First-principles data

Compound  Space group  System  Method  Remark  Result
o-hafnia  Pca21  F_O–Ti_Hf complex, charge -1, spin 1, on the O site with 3 Hf at a mean 2.10 Å, about C1 symmetry, nucleus: O with 3 Hf at 2.10 to 2.16 Å and 1 Ti at 2.19 Å, 2.19 Å from the atom with the most spin  PBEsol on HSE06 geometries  the electron may be partly the host's own; the sign means little, as η is near 1  oxygen-17 quadrupole coupling constant (QCC) -0.79 MHz
HZO  Pc  Mn_Hf defect, polar orthorhombic phase, Hf and Zr in alternate (001) planes, charge -2, spin 5/2, about C1 symmetry, nucleus: O with 2 Zr at 1.97 to 2.07 Å and 1 Mn at 2.21 Å, 2.21 Å from the atom with the most spin, mean of 2 alike  DD-PBE0 on HSE06 geometries  the sign means little, as η is near 1  oxygen-17 quadrupole coupling constant (QCC) 1.15 MHz
B1 magnesium oxide  -  Cd_Mg defect, charge +1, spin 1/2, about D2h symmetry, nucleus: O with 6 Mg at 2.07 to 2.12 Å, 2.94 Å from the atom with the most spin, mean of 4 alike  r2SCAN on HSE06 geometries  -  oxygen-17 quadrupole coupling constant (QCC) 0.15 MHz; N↑ − N↓ in the atom's Voronoi cell 0.011 electrons
alpha-aluminum oxide  R-3c  S_O defect, charge +1, spin 1/2, about C2 symmetry, nucleus: O with 4 Al at 1.83 to 1.98 Å, 2.91 Å from the atom with the most spin, mean of 2 alike  HSE06  this charge is never the stable one; the sign means little, as η is near 1  oxygen-17 quadrupole coupling constant (QCC) 2.43 MHz; electric field gradient asymmetry parameter 0.93
monoclinic zirconium dioxide  P21/c  N_O–N_O complex, charge +3, spin 1/2, on the O site with 3 Zr at a mean 2.09 Å and the O site with 3 Zr at a mean 2.09 Å, about C1 symmetry, nucleus: O with 4 Zr at 2.15 to 2.27 Å, 2.99 Å from the atom with the most spin  DD-PBE0 on HSE06 geometries  the sign means little, as η is near 1  oxygen-17 quadrupole coupling constant (QCC) -0.52 MHz
β-gallium(III) oxide  C2/m  Ca_Ga–H_i complex, charge +1, spin 1/2, on the Ga site with 6 O at a mean 2.00 Å, about C1 symmetry, nucleus: O with 3 Ga at 1.84 to 1.98 Å, 2.78 Å from the atom with the most spin  r2SCAN on HSE06 geometries  -  oxygen-17 quadrupole coupling constant (QCC) 3.27 MHz; N↑ − N↓ in the atom's Voronoi cell 0.108 electrons
wurtzite zinc oxide  -  Na_Zn–S_O complex, charge 0, spin 1/2, about C3v symmetry, nucleus: O with 3 Zn at 1.91 to 1.94 Å and 1 Na at 2.13 Å, 3.44 Å from the atom with the most spin, mean of 3 alike  r2SCAN on HSE06 geometries  this charge is never the stable one  oxygen-17 quadrupole coupling constant (QCC) 3.86 MHz; N↑ − N↓ in the atom's Voronoi cell 0.050 electrons
rutile TiO2  P42/mnm  Mn on Ti's site, charge 0, spin 3/2, about D2h symmetry, nucleus: O with 1 Mn at 1.90 Å and 2 Ti at 1.93 to 2.00 Å, 1.9 Å from the atom with the most spin, mean of 4 alike  r2SCAN on HSE06 geometries  -  oxygen-17 quadrupole coupling constant (QCC) -3.74 MHz; N↑ − N↓ in the atom's Voronoi cell 0.026 electrons
bixbyite indium(III) oxide  -  As_O defect, charge +2, spin 1/2, about C1 symmetry, nucleus: O with 4 In at 2.12 to 2.25 Å, 2.95 Å from the atom with the most spin  r2SCAN on HSE06 geometries  this charge is never the stable one  oxygen-17 quadrupole coupling constant (QCC) 1.98 MHz; N↑ − N↓ in the atom's Voronoi cell 0.061 electrons
hafnium silicate  I41/amd  Vac_Si defect, charge +2, spin 2, about Cs symmetry, nucleus: O with 1 Si at 1.86 Å and 2 Hf at 2.28 to 2.30 Å, 4.56 Å from the atom with the most spin, mean of 2 alike  r2SCAN on HSE06 geometries  a lower, rearranged state exists; the state is in doubt  oxygen-17 quadrupole coupling constant (QCC) -11.6 MHz; N↑ − N↓ in the atom's Voronoi cell 0.777 electrons
hexagonal La2O3  P-3m1  vacancy of O next to interstitial H, charge -3, spin 1, on the O site with 4 La at a mean 2.39 Å, about C3v symmetry, nucleus: O with 4 La at 2.30 to 2.50 Å, 2.5 Å from the atom with the most spin, mean of 3 alike  r2SCAN on HSE06 geometries  not fully relaxed  oxygen-17 quadrupole coupling constant (QCC) -1.31 MHz; N↑ − N↓ in the atom's Voronoi cell 0.104 electrons
cubic yttria  -  Bi_Y defect, charge +1, spin 1/2, on the Y site with 6 O at a mean 2.28 Å, about S6 symmetry, nucleus: O with 4 Y at 2.24 to 2.33 Å, 4.7 Å from the atom with the most spin, mean of 6 alike  r2SCAN on HSE06 geometries  this charge is never the stable one  oxygen-17 quadrupole coupling constant (QCC) -0.90 MHz; N↑ − N↓ in the atom's Voronoi cell 0.006 electrons
rutile germania  -  Rh_Ge defect, charge +1, spin 1, about D2h symmetry, nucleus: O with 2 Ge at 1.90 to 1.91 Å and 1 Rh at 1.92 Å, 1.92 Å from the atom with the most spin, mean of 2 alike  r2SCAN on HSE06 geometries  -  oxygen-17 quadrupole coupling constant (QCC) 6.91 MHz; N↑ − N↓ in the atom's Voronoi cell 0.115 electrons